First-principles data

With hybrid DFT (HSE06), we obtain for Li₁₃Mn₄P₇O₁₂ [I4̄2m] an energy of formation of -1.89 eV/atom.